According to r²SCAN+rVV10, NaZn2InTe4 (I-42m) has an ε(0) of 9.9. According to r2SCAN meta-GGA, NdScNi4 (F-43m) has a formation energy per atom of -0.35 eV per atom. At the r2SCAN meta-GGA level, MgS2 (Pnma) shows a crystallographic density D_x of 2.46 g/cm³, an energy above the lowest-energy combination of other phases of 85 meV atom⁻¹ and a cohesive energy of 3.57 eV per atom. According to r2SCAN meta-GGA, Sr2Cu2HfS5 (C2/m) has an atomic volume of 20.6 A^3/atom. According to r2SCAN meta-GGA, LiP2 (C2/m) has a crystallographic density D_x of 1.92 g/cm³ and a cohesive energy of 3.18 eV per atom. At the r2SCAN meta-GGA level, Y2SbS (R-3m) shows a total magnetic moment per atom of 0.00 μ_B/atom. According to r²SCAN+rVV10, Sr3Sn3Bi (Cmcm) has a crystallographic density D_x of 5.81 g/cm³, an energy above the lowest-energy combination of other phases of 79 meV atom⁻¹, a cohesive energy of 3.41 eV per atom and an electronic DOS g(E_F) of 0.35 per eV per atom. At the r2SCAN meta-GGA level, PbHgP2Se6 (Pc) shows a crystallographic density D_x of 5.91 g/cm³, an energy above the lowest-energy combination of other phases of 37 meV atom⁻¹ and a cohesive energy of 2.79 eV per atom. At the r²SCAN+D4 level, YBi2O3Cl3 (P21/m) shows a formation energy per atom of -2.16 eV per atom. According to r2SCAN meta-GGA, Y3C5 (Cmmm) has a total magnetic moment per atom of 0.00 μ_B/atom. At the r²SCAN+rVV10 level, Pb2(CO3)I2 (P21/c) shows a total magnetic moment per atom of 0.00 μ_B/atom. At the r2SCAN meta-GGA level, KBe4As3 (P4/mmm) shows a crystallographic density D_x of 3.57 g/cm³ and an energy above the lowest-energy combination of other phases of -39 meV atom⁻¹. At the r²SCAN, from the optical spectrum level, InZrS2 (R3m) shows a plasma frequency ω_p of the free electrons of 3.68 eV. At the DFT (PBEsol) level, fluorite-type scandium(II) hydride shows a phonon-limited resistivity along the most conductive direction at 300 K of 11.08 μΩ cm, a resistivity anisotropy ρ_max/ρ_min of 1.00, a Ziman resistivity ρ_e-ph at T = 77 K of 0.78 μΩ cm, a phonon-limited (1/ρ)(dρ/dT) at T = 300 K of 0.46 % per K, a Drude relaxation time at 300 K of 19.3 fs and a PBEsol plasma energy of 4.79 eV. At the HSE06 hybrid DFT level, MgThS3 (Cmcm) shows an atomic volume of 21.2 A^3/atom. According to r²SCAN+rVV10, Tl2Cu2TiTe4 (C2/m) has a total magnetic moment per atom of 0.00 μ_B/atom. According to an optimally tuned hybrid (PBE-based), α-BIBO has a short-range HFX fraction α_SR (tuned) of 36.8 % and a spread of the Wannier function used for tuning of 0.85 Å². According to r²SCAN+rVV10, Mg3Ga4Se4S5 (P-3m1) has an electron DOS mass of 0.20 m0, a lightest principal electron mass of 0.15 m0, a largest principal value of the conduction-band effective mass tensor of 0.48 m0, a vertical energy gap from the conduction band edge to the next band up of 0.25 eV, a hole density-of-states effective mass of 5.05 m0 and an effective hole mass m_h* along the direction of smallest mass of 1.61 m0. At the r2SCAN meta-GGA level, ThRuSi3 (I4mm) shows a formation energy per atom of -0.74 eV per atom. At the r2SCAN meta-GGA level, Pr6O8Se (P-31m) shows an ε_∞ of 4.69, a frequency of the lowest Γ-point optical mode of -56 cm-1 and a highest Γ-point phonon frequency including LO–TO splitting of 556 cm-1. At the HSE06 hybrid DFT level, KBeAs (Cmcm) shows a calculated energy band gap of 1.88 eV. At the r²SCAN+rVV10 level, BaScInBr6 (P21) shows an atomic volume of 32.2 A^3/atom. At the r²SCAN+rVV10 level, NaLuCdTe3 (Cmcm) shows a formation energy per atom of -1.08 eV per atom. According to r²SCAN, from the Fermi surface, Ba2Cd2P (R-3m) has an average plasma frequency ω_p of 2.84 eV.